Q: What does HSE06 on a learned potential's paths give for copper diffusion via vacancies in orthorhombic Cu2 S3 Si1 [#36] (ion charge: 1, path: the easiest)?
A: The migration barrier Em is 0.64 eV.